Crystal & Space group & Theory & r2SCAN electronic dielectric constant & observed \\
\hline
Ba4Nb2O9 & P-3c1 & r2SCAN meta-GGA & 3.96 & - \\
ordered Hg$_{0.5}$Cd$_{0.5}$Se$_{0.5}$S$_{0.5}$ & R3m & r2SCAN meta-GGA & 9.64 & - \\
SrIn$_2$P$_2$ & P6$_3$/mmc & r2SCAN meta-GGA & 9.96 & - \\
CaNb$_2$O$_4$ & Pbcm & r2SCAN meta-GGA & 7.91 & - \\
CdZn3Se4 & P-43m & r2SCAN meta-GGA & 6.44 & - \\
LaBiAl$_2$O$_6$ & Imm2 & r2SCAN meta-GGA & 4.96 & - \\
indium monosulfide & P6$_3$/mmc & r2SCAN meta-GGA & 6.16 & - \\
RaSrTi$_2$O$_6$ & P4/mmm & r2SCAN meta-GGA & 5.92 & - \\
Ba3La4O9 & R3 & r2SCAN meta-GGA & 3.96 & - \\
zinc silicate-III & Pnma & r2SCAN meta-GGA & 3.01 & - \\
Zn$_2$SiO$_5$ & Imm2 & r2SCAN meta-GGA & 2.75 & - \\
Ag$_2$MgSiS$_4$ & Pc & r2SCAN meta-GGA & 5.22 & - \\
LaBiF$_6$ & Amm2 & r2SCAN meta-GGA & 3.04 & - \\
strontium thiogallate & Cccm & r2SCAN meta-GGA & 4.85 & - \\
LaBO3 & Pnma & r2SCAN meta-GGA & 3.59 & - \\
CaAgVO$_4$ & Pnma & r2SCAN meta-GGA & 4.11 & - \\
Ba$_2$SrTi$_3$O$_9$ & Cmm2 & r2SCAN meta-GGA & 5.50 & - \\
Al$_8$BiAs$_7$ & F-43m & r2SCAN meta-GGA & 8.85 & - \\
HgGa$_4$Sb$_4$Te & R3m & r2SCAN meta-GGA & 16.83 & - \\
AgPt$_2$Se$_3$ & P-3m1 & r2SCAN meta-GGA & 26.54 & - \\
monoclinic UMgPb2O6 & No. 14 & r2SCAN meta-GGA & 5.63 & - \\
HgGa2Se2 & R-3m & r2SCAN meta-GGA & 7.23 & - \\
BiZn$_2$VO$_6$ & P-1 & r2SCAN meta-GGA & 4.67 & - \\
indium(III) sulfide & I4$_1$md & r2SCAN meta-GGA & 4.44 & In2S3 (β, I41/amd): electronic permittivity 6.5 (300 K, n-type) \\
potassium pentaselenide & P2$_1$2$_1$2$_1$ & r2SCAN meta-GGA & 6.63 & - \\
BiMg$_2$InN$_4$ & Pmn2$_1$ & r2SCAN meta-GGA & 7.03 & - \\
wurtzite indium phosphide & P6$_3$mc & r2SCAN meta-GGA & 9.36 & InP (F-43m): electronic permittivity 9.6 (300 K) \\
Sr$_3$Zr$_2$O$_7$ & I4/mmm & r2SCAN meta-GGA & 3.99 & - \\
BiInO$_4$ & P2$_1$/c & r2SCAN meta-GGA & 6.10 & - \\
wittichenite-type Cu$_3$SbS$_3$ & - & r2SCAN meta-GGA & 9.29 & - \\
CuPO4 & C2/c & r2SCAN meta-GGA & 5.57 & - \\
LuInO3 & R-3 & r2SCAN meta-GGA & 4.13 & - \\